Simulation summary

[LAK ΔSCF on r2SCAN geometries] a-InZnO (In:Zn = 1:2), O atom (neighbours Zn at 1.98 Å (which has 4 O), Zn at 2.01 Å (3 O), In at 2.14 Å (6 O), In at 2.15 Å (6 O); 2.64 Å from the defect) at an O vacancy holding one H (charge -1; as H on metal; the missing O was bonded to 4 Zn; nearest metals Zn at 1.7 Å, Zn at 1.7 Å, Zn at 1.9 Å, Zn at 2.3 Å and Zn at 3.2 Å) (remark: not checked against measurements; a learned potential made the glass; it may ionize in a larger cell; metals trap two of the electrons, and in HSE06 such forms are almost never as stable as charge +1; without the cell's charged background, about 0.2 eV higher per unit of positive charge): ΔBE(O 1s) relative to the O mean in the defect-free film = -0.10 eV
[DFT (r2SCAN)] amorphous oxide with a metal composition of In:Ga:Zn = 1:4:1, Ga atom (bonded to 4 O; 1.93 Å from the defect) at an O vacancy (charge +2; the missing O was bonded to 1 In, 2 Ga and 1 Zn; nearest metals Ga at 1.9 Å, Zn at 2.2 Å, In at 2.3 Å, Ga at 2.4 Å and Ga at 3.5 Å) (remark: such values missed their lab check; a learned potential made the glass; includes a lasting rearrangement of the glass): quadrupole interaction constant C_Q of the ⁷¹Ga nucleus = -16.5 MHz, electric-field-gradient (EFG) asymmetry η = 0.29
[r2SCAN+rVV10] isolated slab with 6 metal-atom layers built from bulk P21/c ZrO2 in the (-111) orientation, Dy-doped in the top cation layer, 2 Dy on Zr sites and 1 oxygen vacancy per 44 Å², unpassivated (remark: not checked against measurements): incorporation energy per Dy dopant from C-type Dy2O3, with monoclinic ZrO2 as by-product = -0.294 eV per Dy, E_vac offset change vs. undoped film (dopant-side face − far face) = -0.98 eV
[optB88-vdW on rev-vdW-DF2 geometries] clean MgO(100) surface, ordered monolayer of the sulfonic acid C10H5F17O3S (R-SO3H → RSO3* + H*, R = 1H,1H,2H,2H-perfluorodecyl, H* on a surface anion), molecules packed at 2.84 per nm², 1 to a cell (remark: this kind of calculation missed its lab check; such changes were mostly too negative): change in work function after coating, taken as the vacuum-level step with band bending neglected = 1.84 eV
[LAK on r2SCAN geometries] a-GaZnO (Ga:Zn = 5:1), O atom (bonded to 3 Ga; 3.85 Å from the defect) at interstitial H (charge -1; as a hydroxyl; nearest metals Ga at 2.4 Å, Ga at 2.5 Å, Ga at 2.5 Å, Ga at 2.6 Å and Zn at 2.6 Å) (remark: such values missed their lab check; a learned potential made the glass; metals trap two of the electrons; includes a lasting rearrangement of the glass): nuclear quadrupole coupling constant C_Q of ¹⁷O = 5.45 MHz
[r2SCAN on HSE06 geometries] monoclinic hafnium oxide, N(i)-Nb(Hf), charge -1, spin 1/2, about C1 symmetry, nucleus: Nb with 7 O at 2.00 to 2.33 Å and 1 N at 2.10 Å, part of the defect and with the most spin (remark: transition-metal guests' couplings missed their lab check; this charge is never the stable one; much of the isotropic part may be the PAW potential's error; the PAW potential put a test molecule's isotropic part far off; the orbital term is left out, and may be large; in a test radical the isotropic part was over 25% off the all-electron value): isotropic HFCC of niobium-93 = -277 MHz
[rev-vdW-DF2] H migration at Pt(111) (toward the bulk), 2.1 × 10¹⁴ H atoms/cm², migration from the most favorable site no deeper than 2.15 Å to the most favorable one 2.15–4.3 Å deep (remark: not checked against measurements; not the effective barrier, as the route passes a lower minimum that would trap the atom): saddle-point energy relative to the initial site, ZPE not included = 0.35 eV
[HSE06 on r2SCAN+rVV10 geometries] rutile TiO2 supercell (16 formula units) with 1 In and 1 Ta substituting for Ti atoms, minimum-energy configuration among those examined, no residual stress, sp. gr. Cm (remark: not checked against measurements; the rutile cell can't hold a distortion that may lower it): computed electronic band gap = 3.40 eV
[PBEsol + Kubo-Greenwood] VSi2 [P6222], randomly placed Si vacancies, 12.2 per 100 lattice sites, or 18% of the Si sites, begun with parallel moments, atoms at rest, averaged over directions (remark: the host has few or slow carriers, so it may be off severalfold; the lattice partly rebuilt itself on relaxing; a cell changed shape, which a film might not allow): spin-resolved residual resistivity for spin aligned with the starting magnetization = 410 μΩ-cm, spin-down residual resistivity (spin antiparallel to the initial moments) = 410 μΩ-cm
[PBEsol on r2SCAN geometries] ScAl [Pm-3m], Mo migration by the vacancy mechanism, starting from Mo on Sc's site and a vacancy of Sc, whose lowest pair has Mo moved to Al's site: local magnetic moment on Mo in the transition state = 0 μB
[r2SCAN on HSE06 geometries] alpha-alumina [R-3c, No. 167], H(i)-Ga(Al), charge 0, spin 1/2, about C3 symmetry, nucleus: O with 4 Al at 1.87 to 1.99 Å and 1 H at 2.02 Å, 2.02 Å from the atom with the most spin, mean of 3 alike (remark: this charge is never the stable one; in a test radical the isotropic part was over 25% off the all-electron value): ¹⁷O isotropic hyperfine coupling constant = -39.0 MHz, anisotropic ¹⁷O hyperfine coupling constant b (A∥ = a + 2b) = -9.57 MHz
[r2SCAN+rVV10] β-Si3N4(10-10) with 4.5 NH2 and 4.5 NH per nm², band of the antisymmetric N-H stretch of NH2 bonded to Si (one mode per cell) at the reacting site after the step N-H* + Hf(NMe2)4 → N-Hf(NMe2)3* + HNMe2, 1.3 nm² cell (remark: not checked against measurements; the product may have lower forms): IIR per cell (E ⊥ surface) = 0.3 km/mol
[hybrid DFT (HSE06)] bixbyite indium oxide, N(i), total magnetic moment 2 μB for q = +1 and 1 μB for q = 0 (remark: such values missed their lab check): relaxation energy in charge state +1, from the equilibrium geometry of charge state 0 = 1.14 eV, Huang-Rhys parameter for charge state +1, from the relaxed geometry of charge state 0 = 31, effective phonon energy at charge +1, +1/0 configuration coordinate = 33 meV, effective phonon energy at charge 0, +1/0 configuration coordinate = 38 meV
[r2SCAN ΔSCF on HSE06+D3(BJ) geometries] a-HfO2 on monolayer WSe2, O atom (bonded to 3 Hf at 2.04 to 2.16 Å; 3.1 Å from the defect's centre; 6.1 Å into the amorphous HfO2 from the other interface) at an O vacancy (charge 0; 6.4 Å into the amorphous HfO2 from the interface) in a stack (remark: atoms' shifts narrowly missed their lab check; one small model of the interface): change in the same atom's O 1s binding energy on introducing the defect = -0.06 eV
[RPBE//rev-vdW-DF2] step Ir(C8H12)* + O* → Ir(cyclo-CH2CH2CHCHCH2CHCHCH)* + OH* on Ir(100), cod: 1,5-cyclooctadiene: ΔE‡ from the separately adsorbed reactants = 1.29 eV
[DFT (r2SCAN)] wurtzite ZnO with 8.33% Na and 8.33% Sc on the cation sublattice, zero stress, one Zn40Na4Sc4O48 special quasirandom structure (SQS), single-domain (remark: not checked against measurements): C11 = 188 GPa, C12 = 118 GPa, C13 = 101 GPa, C33 = 165 GPa, C44 = 37 GPa
[ωB97X-D3(BJ)] the gas-phase protolysis Ir(CH3O)2F4 + CH3OH → Ir(CH3O)3F3 + HF: ΔS‡(298 K, 1 bar), quartet surface, from separated reactants = -141.0 J/(mol K), zero-point term in ΔH‡ for the quartet pathway, referenced to separated reactants = -9.1 kJ/mol
[DFT (r2SCAN)] anatase TiO2 [I41/amd], N on O's site, net spin 2 μB at charge +3 and 1 μB at charge +2, in a metastable form at charge +3 (remark: one charge is never the lowest (negative U); a lower electronic state was found; one vibration describes it poorly; from an extrapolated curve; such values missed their lab check): Huang-Rhys parameter for charge state +3, from the relaxed geometry of charge state +2 = 44
[HISS] monoclinic gallium oxide, S(O), O site with 3 Ga ligands, mean bond length 1.91 Å, net spin moment 0 μB when the charge is +4 and 1 μB when it is +3, metastable geometry at charge +4 (remark: it has rearranged away from the named sites; the same atoms are lower as another defect; one charge is never the lowest (negative U); this method missed its lab check): transition level (+4/+3) above Ev = 2.51 eV, transition level (+4/+3) below Ec = 2.88 eV
[rev-vdW-DF2//r2SCAN+rVV10] Si(001)-(2×1):H surface with SB steps of the rebonded type, bare only at the reaction site, reaction B2H6(g) → BH3* + BH3(g) (dissociative adsorption) at two neighbouring rebonded atoms at a step's foot (bare Si and bare Si), 4.73 nm² supercell (remark: not checked against measurements; other bonds change too): energy of the separated products relative to the separated reactants = -0.37 eV
[transition-state theory on r2SCAN+rVV10] α-cristobalite SiO2(101) with 4.9 single silanols per nm², reaction O-WF5* + MeOH → O-WF4(OMe)* + HF (co-reactant's ligand exchange; following O-H* + WF6 → O-WF5* + HF; the grafted W is bonded to one O of the surface), 1.63 nm² cell (remark: this method missed its lab check on barriers): log10 of the gas-surface reaction rate per available site (s⁻¹) at a reactant partial pressure of 1 Torr and 100 °C = 0.2, log10 of the gas-surface reaction rate per available site (s⁻¹) at a reactant partial pressure of 1 Torr and 200 °C = 0.0, log10 of the gas-surface reaction rate per available site (s⁻¹) at a reactant partial pressure of 1 Torr and 300 °C = -0.1, log10 of the gas-surface reaction rate per available site (s⁻¹) at a reactant partial pressure of 1 Torr and 400 °C = -0.1, log10(k/s⁻¹) from the adsorbed state at 100 °C = 0.5, log10(k/s⁻¹) from the adsorbed state at 200 °C = 2.5
[ωB97M-V//ωB97X-D3(BJ)] the reactant complex of the gas-phase ligand exchange Sb(N(CH3)2)3 + SiH2Cl2 → Sb(N(CH3)2)2Cl + SiH2ClN(CH3)2, singlet (remark: not checked against measurements): H_rel (298 K, separated reactants as zero) = -34.9 kJ/mol
[r2SCAN+rVV10] Nb_1 on clean TiC(100): dTS(ad–C), shortest, lowest-barrier hop = 1.90 Å, height above the topmost atom of the clean surface at the saddle point of the lowest-barrier hop = 1.95 Å, Bader partial charge at the lowest-barrier hop's transition state = 0.60 e, absolute Hirshfeld spin moment of the adatom at the saddle point of the easiest hop = 2.39 μB
[hybrid DFT (HSE06)] sinoite (disilicon dinitride oxide), Mn(Si), charge 0, spin 3/2, about C1 symmetry, nucleus: Mn with 1 O at 1.77 Å and 3 N at 1.81 to 1.84 Å, part of the defect and with the most spin: site spin magnetisation (Voronoi-cell integration) = 2.850 electrons, Ns↑ − Ns↓ in the atom's PAW sphere = 0.016 electrons, site-projected net spin of p character (PAW sphere) = 0.031 electrons, integrated d spin density inside the atomic PAW sphere = 2.776 electrons